Formula, System, Method, Remark, Initial-state oxygen 1s core-electron binding energy minus its mean value in the film without defects [eV], Initial-state chemical shift of the O 1s XPS binding energy from the same atom's defect-free value [eV]
"InGaZnO4 (amorphous, low density, 5.24 g/cm³)", "O atom (bonded to 1 In and 3 Zn; 3.53 Å from the defect) at an O vacancy (charge 0; the missing O was bonded to 2 In and 2 Zn; nearest metals In at 1.8 Å, In at 2.2 Å, Zn at 2.5 Å and Zn at 2.6 Å)", DFT (r2SCAN), not checked against measurements; a learned potential made the glass; with the core hole its sign may differ, 0.74, -0.05